DFT results

Formula, Symmetry, System, Functional, Remark, Result
Bi5S8, F-43m, "Se substituting for S (3-fold site), site fraction 1/16", r2SCAN, doubtful: the cell's symmetry or starting geometry may have kept it from a lower structure, N(E) within ~0.4 eV of E_F 0.304 states/eV per atom
Hf6TiN7, R-3m, "O substituting for N (site 2 of 4), O doping level: 4.76%", r²SCAN-L, -, N(E) within ~0.4 eV of E_F 0.333 states/eV per atom
CaPt2In7, I4/mmm, "neutral vacant In site (12-fold site), supercell size: 30 atoms", r2SCAN, -, N(E) within ~0.4 eV of E_F 0.407 states/eV per atom
BiGaSnTe, R3m, -, vdW-DF-cx, -, N(E) within ~0.4 eV of E_F 0.113 states/eV per atom
Pt7Ni2, P-31m, "Co substituting for Ni, site fraction 1/6", r2SCAN, -, N(E) within ~0.4 eV of E_F 0.890 states/eV per atom; spin polarisation in the vicinity of the Fermi level -27.68 %; net spin magnetisation per cell 14.01 μB; largest single-site spin moment (m_max) 2.310 μB
CaMgCu, Pbcm, -, r2SCAN, -, "N(E) within ~0.4 eV of E_F 0.508 states/eV per atom; polycrystalline shear modulus in the Voigt-Reuss-Hill approximation 21.58 GPa; isotropic Young's modulus in the Voigt–Reuss–Hill (VRH) scheme 55.16 GPa; Hill-averaged Poisson ratio 0.278; polycrystalline longitudinal sound velocity 4.773 km/s; speed of sound (shear waves, polycrystal) 2.646 km/s"
TaNb3V2C3, P3m1, "neutral Nb-on-Ta antisite defect, supercell size: 36 atoms", GAM, -, N(E) within ~0.4 eV of E_F 0.539 states/eV per atom
Ta6W5Co, Immm, -, r2SCAN, -, "N(E) within ~0.4 eV of E_F 0.604 states/eV per atom; polycrystalline shear modulus in the Voigt-Reuss-Hill approximation 102.6 GPa; isotropic Young's modulus in the Voigt–Reuss–Hill (VRH) scheme 271.0 GPa; Hill-averaged Poisson ratio 0.321; polycrystalline longitudinal sound velocity 4.727 km/s; speed of sound (shear waves, polycrystal) 2.427 km/s"